Computed values

Compound & Space group & Case & Functional & Remark & Result \\
\hline
amorphous InGaZnO4 cooled from the melt at 270 K/ps & - & Ga atom (bonded to 4 O; 3.06 Å from the defect) at an O vacancy (charge +2; the missing O was bonded to 1 Ga and 2 Zn; nearest metals Ga at 2.0 Å, Ga at 3.0 Å, Zn at 3.0 Å, Zn at 3.0 Å and Ga at 3.1 Å) & LAK on r2SCAN geometries & such values missed their lab check; a learned potential made the glass; includes a lasting rearrangement of the glass & quadrupole coupling C_Q of ⁷¹Ga 25.7 MHz \\
breakdown of CH3NCH(O)O already adsorbed on copper (111) into CH3N* and HCOO* & - & - & r2SCAN+rVV10//rev-vdW-DF2 & the same calculation in rev-vdW-DF2 missed its lab check & activation barrier from the adsorbed reactant 0.44 eV \\
Al substituting for one W atom in the first layer of the W(110) surface & - & - & rev-vdW-DF2 & - & height of Al above the clean surface's top atoms 0.22 Å; displacement of Al from the lattice site 0.22 Å; distance from Al to the nearest W 2.80 Å; Bader charge of Al 0.77 e; largest displacement of a host atom 0.05 Å \\
CoSi2(111) without adsorbates, its outer trilayer consisting of one Co plane between two Si planes & - & N atom (bonded to 2 C and Hf, and to Si of the surface; one of 3 alike) of intact adsorbed Hf(NMe2)4, areal coverage of 0.91 per square nanometer & r2SCAN+rVV10 & - & bond length N-C 1.48 Å; bond length N-Hf 2.28 Å; bond length N-Si (to the surface) 1.87 Å; height above the adsorbate-free surface's top heavy atom 1.9 Å \\
polar orthorhombic (Pca21) Hf0.25Zr0.75O2 with Ca on 3.12% of the cation sites and compensating vacancies on 1.56% of the O sites & - & stress-free, one quasi-random Zr24Hf7CaO63 cell, single domain, axis 1 the long one and 3 along the polarization as counted from fluorite & r²SCAN & not checked against measurements & piezoelectric constant d33 -1.5 pm/V; piezoelectric constant d31 -2.9 pm/V; piezoelectric constant d32 -3.0 pm/V; piezoelectric constant d15 -3.3 pm/V; piezoelectric constant d24 7.9 pm/V; piezoelectric constant d33,f of a clamped film (along c) -3.35 pm/V \\
aluminum diboride & P6/mmm, hexagonal & after r2SCAN structural relaxation & PBEsol + Boltzmann transport with a constant mean free path & not checked against measurements & transverse orbital magnetoresistance Δρ/ρ (averaged over three axes, with field times mean free path at 100 T nm) 0.19 %; transverse orbital magnetoresistance Δρ/ρ (averaged over three axes, with field times mean free path at 1000 T nm) 7.9 %; longitudinal orbital magnetoresistance Δρ/ρ (averaged over three axes, with field times mean free path at 100 T nm) 0.049 %; longitudinal orbital magnetoresistance Δρ/ρ (averaged over three axes, with field times mean free path at 1000 T nm) 2.4 % \\
O-site vacancy in 3:1 In:Ga amorphous oxide (cation atomic ratio) & - & 180-atom cell, configuration 1, Fermi energy at the conduction band edge, ½O2 reference & HSE06 (relaxed in HSE06) & a learned potential made the glass; not checked against measurements & formation energy at the most stable site (charge +2) 1.55 eV \\
exchange reaction Nb(CH3O)5(g) + SiH2Cl2(g) → Nb(CH3O)4Cl(g) + SiH2ClOCH3(g) & - & - & ωB97M-V//ωB97X-D3(BJ) & not checked against measurements; a lower saddle may exist & transition-state enthalpy at 298 K (relative to the separated reactants, singlet path, step 1 of 2) -19.3 kJ/mol \\
neutral Ti atom interacting with a neutral Co atom in vacuum & - & for the lowest state found, signed by the polarity of the cobalt end & scalar-relativistic r2SCAN & - & dipole moment (0.5 Å apart) 0.58 D; dipole moment (0.6 Å apart) -1.26 D; dipole moment (0.7 Å apart) -2.51 D; dipole moment (0.8 Å apart) -3.04 D; dipole moment (0.9 Å apart) -3.26 D; dipole moment (1 Å apart) -3.24 D \\
zirconium disilicide & Cmcm, orthorhombic & randomly distributed Si vacancies, 11.8 defects per 100 lattice sites, i.e. 18% of the Si sublattice, static lattice, directionally averaged & LDA + Kubo-Greenwood on PBEsol geometries & not checked against measurements & residual resistivity 208 μΩ cm; residual resistivity per defect concentration 18 μΩ cm per % of sites \\
gaseous Mo(O)H2⁻ & - & doublet, anion of: dihydridooxomolybdenum & ωB97X-D3(BJ) & a ground state's spin is unsure & harmonic wavenumber (mode 1 of 6 in ascending order) 362 cm-1; harmonic wavenumber (mode 2 of 6 in ascending order) 523 cm-1; harmonic wavenumber (mode 3 of 6 in ascending order) 668 cm-1; harmonic wavenumber (mode 4 of 6 in ascending order) 1011 cm-1; harmonic wavenumber (mode 5 of 6 in ascending order) 1622 cm-1; harmonic wavenumber (mode 6 of 6 in ascending order) 1626 cm-1 \\
Ir(EtCp)(cod) adsorbed on Ir(111) precovered with 5.0 O per nm² & - & 1.61 nm² cell, cod: 1,5-cyclooctadiene & optB88-vdW//rev-vdW-DF2 & the same calculation in rev-vdW-DF2 missed its lab check on clean surfaces & adsorption energy (negative if bound) -1.68 eV; change in adsorption energy from the clean surface (positive if weaker) -0.22 eV \\
β-Si3N4(0001) surface with 6.0 NH2/nm² and 6.0 NH/nm² & - & reaction N-Hf(NH2)(NMe2)2* + NH3 → N-Hf(NH2)2(NMe2)* + HNMe2 (co-reactant's ligand exchange; following N-H* + Hf(NMe2)4 → N-Hf(NMe2)3* + HNMe2 and then N-Hf(NMe2)3* + NH3 → N-Hf(NH2)(NMe2)2* + HNMe2; the grafted Hf is bonded to one NH and one NH2 of the surface), 1.50 nm² surface cell & RPBE//r2SCAN+rVV10 & not checked against measurements & adsorption energy before reaction (negative if bound) -0.21 eV; reaction energy (from the separated reactants to the separated products) -0.32 eV; reaction energy (from the separated reactants to the separated products, at the best site found) -0.04 eV; reaction energy (from the separated reactants to the adsorbed products, before desorption) 0.19 eV; desorption energy of the gaseous product -0.51 eV \\
dimolybdenum carbide & Pbcn, orthorhombic & after r2SCAN structural relaxation, unit cell with a < c < b & PBEsol + Boltzmann transport with a constant mean free path & the same calculation in r2SCAN missed its lab check & apparent carrier density from the size of the mean Hall coefficient at 295 K 5.97 ×10²² cm⁻³; Hall mobility at 295 K per nm of mean free path 0.990 cm²/(V s) \\
bare TiN(100) compared with a-Si3N4 terminated by 4.3 NH2 and 4.3 NH groups per nm² & - & initial uptake of bis(ethylcyclopentadienyl)ruthenium after the inhibitor dichlorodimethylsilane (100 Pa; a layer with a one-molecule gap in each cell wherever it stays), precursor supplied at 10 Pa & transition-state theory on r2SCAN+rVV10 (no better than guessing on published processes) & this method missed its lab check on sticking probabilities; first steps on ideal surfaces, not a film's selectivity; one patch of a glass that a learned potential made; the limits are for a further step that takes 1 s or no time; the slab has a lower form; this approach missed its lab check on selectivity; uptake on TiN(100) may be too high & lower limit of log10 of the uptake rate on TiN(100) over that on Si3N4 (250 °C) 16.3; lower limit of log10 of the uptake rate on TiN(100) over that on Si3N4 (350 °C) 13.8; upper limit of log10 of the uptake rate on TiN(100) over that on Si3N4 (250 °C) 20.5; upper limit of log10 of the uptake rate on TiN(100) over that on Si3N4 (350 °C) 17.3 \\
O monovacancy close to the am-SiO2/beta-Ga2O3(-201) heterointerface & - & 1.0 Å into the β-Ga2O3 from interface 1, total charge 0, reaction: the O vacancy + H2 → 2 H on its cations & HSE & one path at one site in one model; a lower spin state wasn't relaxed; not checked against measurements & reaction energy (final less initial state) -3.79 eV \\
α-PbO2-type TiO2 with 1 Ga for Ti and 1 V for Ti in 8 formula units & - & lowest arrangement found, stress-free & r2SCAN+rVV10 & this method missed its lab check; these methods wrongly put other TiO2 phases below rutile; the α-PbO2-type cell's phonons weren't tested & energy relative to the rutile phase -35.8 meV per formula unit \\
wurtzite gallium nitride & - & Fe_i, charge +2, spin 2, about Cs symmetry, nucleus: Ga with 4 N at 1.85 to 2.07 Å and 1 Fe at 2.40 Å, 2.4 Å from the atom with the most spin, mean of 2 alike & HSE & the isotropic part lacks core polarization & isotropic ⁶⁹Ga hyperfine coupling a -20.0 MHz; axial ⁶⁹Ga hyperfine coupling b (A∥ = a + 2b) 0.97 MHz \\
atomic O adsorbed on bare ZrN(100) & - & coverage 0.73 per nm² & RPBE & the program warned about an electronic state; a bond of the surface opens & shortest bond from adsorbate O to surface Zr 1.80 Å \\
layered hexagonal (held flat) AlN with Zn on 12.5% of the cation sites and Si on 12.5% of the cation sites & - & stress-free, one quasi-random Al36Zn6Si6N48 cell & r2SCAN+rVV10 & not checked against measurements & energy relative to the wurtzite phase 288.2 meV per formula unit \\
elementary step SiH2CH2CHCH2* + * → CH2CHCH2* + SiH2* on Si-terminated NiSi2(111) & - & - & harmonic transition-state theory on RPBE//rev-vdW-DF2 & no saddle, as the path falls straight to the products & log10 of the forward rate constant in s⁻¹ (200 °C) 4.0; log10 of the forward rate constant in s⁻¹ (300 °C) 5.7; log10 of the forward rate constant in s⁻¹ (400 °C) 6.9; log10 of the backward rate constant in s⁻¹ (300 °C, per site at unit coverages) 8.0 \\
perovskite SrTiO3 supercell of 8 formula units with 1 Ti replaced by Ca and 1 O removed & - & lowest-energy configuration found, zero stress, space group P1, pseudocubic axes with a ≤ b ≤ c & PBEsol on r2SCAN+rVV10 geometries & not checked against measurements & mean Born effective charge of Ca along a 2.32 e; mean Born effective charge of Ca along b 3.32 e; mean Born effective charge of Ca along c 3.33 e; mean Born effective charge of O along a -2.84 e; mean Born effective charge of O along b -2.90 e; mean Born effective charge of O along c -2.88 e \\
amorphous oxide with a metal composition of In:Ga:Zn = 2:1:1 & - & H atom (neighbours Zn at 1.93 Å (which has 4 O), In at 2.12 Å (5 O), In at 2.19 Å (5 O); nearest O at 2.81 and 2.84 Å) at an O vacancy holding one H (charge +1; as H on metal; the missing O was bonded to 2 In and 2 Zn; nearest metals Zn at 2.0 Å, In at 2.2 Å, In at 2.2 Å, Zn at 2.5 Å and Zn at 3.5 Å) & HSE06 on r2SCAN geometries & such values missed their lab check, which had only other elements; a learned potential made the glass & quadrupole coupling C_Q of ²H -0.022 MHz; field-gradient asymmetry η 0.57 \\
amorphous Si4O5N2 & - & one Cl2 molecule, at one cell's bottleneck, in a ring of 8 Si, 4 N and 4 O atoms, centred 1.91 Å from the nearest atom of the undisturbed glass, closest contact Cl to O 2.50 Å & rev-vdW-DF2 on r2SCAN+rVV10 geometries & not checked against measurements; a learned potential made the glass; for the intact gas, which may also react with the glass & barrier to permeation (highest point of the easiest path through the glass, relative to the free gas) 4.44 eV; barrier to diffusion (highest point of the easiest path through the glass, relative to the lowest site) 4.45 eV \\
amorphous HfO2 with 6.7 OH per nm² & - & reaction O-H* + Hf(MeCp)2Me2 → O-Hf(MeCp)2Me* + CH4 (Hf(MeCp)2Me2 = dimethylbis(methylcyclopentadienyl)hafnium) at a full inhibitor layer of bis(dimethylamino)dimethylsilane (bound by SiMe2(NMe2)2 + H* → SiC4H12N* + C2H7N; 1.7 per nm²), 1.19 nm² cell, gas at 10 Pa & transition-state theory on r2SCAN+rVV10 & not checked against measurements; crowded by its periodic images; one patch of a glass that a learned potential made; with estimated vibrations & log10 of the net rate per site in s⁻¹, ignoring competing reactions (150 °C) -15.6; log10 of the net rate per site in s⁻¹, ignoring competing reactions (250 °C) -13.2; log10 of the net rate per site in s⁻¹, ignoring competing reactions (350 °C) -11.6 \\
diamond-cubic Ge & Fd-3m & S on Ge's site, charge +1, 1 unpaired electron, no free-carrier scattering, 1e20 defects/cm³, 300 K, relaxation-time approximation & HSE06 (partly with r2SCAN force constants) + T-matrix and Boltzmann transport & the same calculation in r2SCAN missed its lab check on dopants that give free carriers; leaves out scattering by the defect's spin or reorientation; from a small supercell, whose images affect the defect strongly & phonon frequency (below which 50% of the heat is carried) 0.98 THz; phonon mean free path (below which 50% of the heat is carried) 550 nm \\
H loss from cyclo[C(CHCH)CHCHCHCH]* to the surface, giving cyclo[C(CCH)CHCHCHCH]* + H*, on Al/Co-terminated CoAl(110) & - & - & harmonic transition-state theory on rev-vdW-DF2 & this method missed its lab check on barriers & log10 of the forward rate constant in s⁻¹ (200 °C) 6.9; log10 of the forward rate constant in s⁻¹ (300 °C) 8.0; log10 of the forward rate constant in s⁻¹ (400 °C) 8.8; log10 of the backward rate constant in s⁻¹ (300 °C, per site at unit coverages) 3.5 \\
gaseous NiCl(C2H4) & - & name: chloro(ethylene)nickel & ωB97M-V//ωB97X-D3(BJ) & not checked against measurements & adiabatic ionization energy 8.62 eV \\
clean (110) surface of InP & - & reaction AsH3(g) → AsH2* + H* (dissociative adsorption; AsH2 goes to the In atom and H to the P atom) at two bonded surface atoms (bare In and bare P), 1.47 nm² supercell & r2SCAN+rVV10 & charges from the smooth valence density & total Bader charge of the atoms that came from the gas (at the transition state) -0.10 e; total Bader charge of the atoms that came from the gas (with the products adsorbed) -0.66 e \\
CH3OH* dissociation to CH2OH* and H* on the Ru(0001) surface with 1.9 preadsorbed EtCp ligands per nm² & - & surface cell area 1.59 nm² & optB88-vdW//rev-vdW-DF2 & the same calculation in rev-vdW-DF2 missed its lab check on clean surfaces' barriers; it binds differently on the clean surface; the clean surface's cell may differ in width & energy of the transition state less that on the clean surface, both relative to the gas 0.21 eV \\
amorphous oxide with a metal composition of In:Ga:Zn = 2:3:1 & - & O atom (bonded to 2 Ga; 2.65 Å from the defect) at interstitial H (charge -1; as H on metal; nearest metals Ga at 1.5 Å, Ga at 1.9 Å, Ga at 3.1 Å, Ga at 3.6 Å and In at 3.8 Å) & HSE06 on r2SCAN geometries & such values missed their lab check; a learned potential made the glass; usually not the lowest form at this charge; includes a lasting rearrangement of the glass & quadrupole coupling C_Q of ¹⁷O -5.46 MHz \\
ordered In0.125Al0.875N & Cm, monoclinic & B_N, alloy with ordered site occupancy, 2a crystallographic site with 4 adjacent aluminum atoms, 1.94 Å away on average & DD-RSH-CAM & a further charge may be stable & highest stable charge 4 e; lowest stable charge -2 e \\